DFT results

Ni8Al in #139, neutral vacant nickel site (Va_Ni) (next to 1 Al and 11 Ni), 27-atom cell
functional: HSE06
total spin magnetic moment of the cell: 16.58 μ_B
maximum local spin moment: 0.943 μ_B

LaInF6 in #225, oxygen replacing fluorine (O_F), 1 in 24
functional: r2SCAN+rVV10
total spin magnetic moment of the cell: 1 μ_B
maximum local spin moment: 0.897 μ_B

ZnN2F2 in C2/m, C substituting for N, 1 in 14
functional: rVV10
total spin magnetic moment of the cell: 1 μ_B
maximum local spin moment: 0.178 μ_B

YPb2SbO6 in #12, neutral yttrium antisite on the antimony site (Y_Sb), 40-atom cell
functional: r2SCAN+rVV10
total spin magnetic moment of the cell: 2 μ_B
maximum local spin moment: 0.321 μ_B

La2W3O12 in C2/c, Ru substituting for W (4-fold site), 1 in 6
functional: TM
total spin magnetic moment of the cell: 2 μ_B
maximum local spin moment: 1.058 μ_B

MoVS3Se in P3m1, W substituting for V (next to 6 S), 1 in 6
functional: HSE06+D3(BJ)
remark: doubtful
total spin magnetic moment of the cell: 4.719 μ_B

SiSSe in #2, chlorine replacing sulfur (Cl_S), 1 in 12
functional: rVV10
total spin magnetic moment of the cell: 1 μ_B
maximum local spin moment: 0.248 μ_B

BaSi2TeO8 in C2/m, Al substituting for Si, 1 in 6
functional: rMS-RPBEl
total spin magnetic moment of the cell: 1 μ_B
maximum local spin moment: 0.704 μ_B

LiCaCl3 in #161, yttrium replacing calcium (Y_Ca), 1 in 6
functional: r2SCAN
total spin magnetic moment of the cell: 1 μ_B
maximum local spin moment: 0.503 μ_B

GaP (gallium phosphide), tantalum replacing gallium (Ta_Ga), 1 in 16
functional: r2SCAN
total spin magnetic moment of the cell: 2 μ_B
maximum local spin moment: 0.934 μ_B

Sc3PdAg3O8 in #12, mercury replacing silver (Hg_Ag) (site 2 of 2), 1 in 6
functional: r2SCAN
total spin magnetic moment of the cell: 1 μ_B
maximum local spin moment: 0.317 μ_B

ε-molybdenum(VI) oxide, zinc replacing molybdenum (Zn_Mo), 25% Zn
functional: PBEsol+SOC
total spin magnetic moment of the cell: 3.999 μ_B
maximum local spin moment: 1.342 μ_B
largest single-atom μ_orb (magnitude): 0.011 μ_B